Calculated properties

We ran isotropic Eliashberg theory in r2SCAN on Mg₂BaLi₁₀ [Fmmm] and found that its superconducting temperature by isotropic Eliashberg theory in r2SCAN, with any correction for spin-orbit coupling is 0.2 K.
We ran r2SCAN+rVV10 on HgCd3Te4 [P-43m] and found that its computed band gap is 0.71 eV. Experiment gives Cd0.75Hg0.25Te (alloy, F-43m) an optical gap of 1.15 eV (film, electrodeposited as x = 0.72, annealed at 300 C with Hg loss, optical absorption).
When Rh3Te8 [R-3] is calculated with r2SCAN, from the optical spectrum, the plasma energy of the free electrons is 2.37 eV.
We ran HSE06 on post-perovskite PtCaO₃ and found that its computed least direct gap is 3.24 eV.